Computed values

r2SCAN meta-GGA predicts that orthorhombic Pd₃Sn₂ (Ibam) has an interband ε2 (3 eV) of 12 and an interband ε2 (5 eV) of 5.8.
r2SCAN meta-GGA gives V4As3 (C2/m) an absorption of a small sphere in water (400 to 700 nm) of 14 μm²/μm³ and an absorption of a small sphere in water (700 to 1350 nm) of 4.9 μm²/μm³.
HSE06 hybrid DFT gives monoclinic Sn₂(SO₄)F₂·H₂O (P2₁/c) a theoretical band gap of 4.82 eV.
r2SCAN meta-GGA gives Ni2PdSe4 (P-1) a colour CIELAB (L*) of 80, a colour CIELAB (a*) of -1, a colour CIELAB (b*) of 7 and a colour CIELAB (C*) of 7.
HSE06 hybrid DFT gives triclinic BaCaZr₈(PO₄)₁₂ (P-1) a theoretical band gap of 6.31 eV.
r2SCAN meta-GGA gives cubic NiIrZnGa (F-43m) a formation energy of -0.36 eV/atom.
r2SCAN+rVV10 gives orthorhombic KNa₅Te₃ (Cmcm) a volume of 32.6 Å³/atom.
r2SCAN meta-GGA gives β-NaFeO2-type CdGeN₂ a bulk modulus of 163 GPa.
r2SCAN meta-GGA gives cubic Zr₃NbO (Pm-3m) a volume of 18.1 Å³/atom.
r2SCAN meta-GGA predicts that tetragonal La₂FeIr₃P₄ (P-4m2) has a plasma frequency of 2.49 eV, a rms Fermi velocity of 3.00 ×10⁵ m/s, a resistivity times mean free path of 27.2 ×10⁻¹⁶ Ω m², a lowest plasma frequency of 1.48 eV, a highest plasma frequency of 2.86 eV and a resistivity times mean free path along best axis of 22.0 ×10⁻¹⁶ Ω m².
r2SCAN meta-GGA predicts that tetragonal ordered Hf₀.₅Zr₀.₅Pt₃ (P4/mmm) has a plasma frequency of 2.20 eV, a rms Fermi velocity of 7.14 ×10⁵ m/s, a resistivity times mean free path of 80.5 ×10⁻¹⁶ Ω m², a lowest plasma frequency of 2.20 eV, a highest plasma frequency of 2.21 eV and a resistivity times mean free path along best axis of 80.4 ×10⁻¹⁶ Ω m².
r2SCAN meta-GGA predicts that rhombohedral Bi₂(SO₄)₃ (R-3c) has a density of 3.96 g/cm³. Experimentally, Bi2(SO4)3 (phase not stated) has a density of 5.08 g/cm³.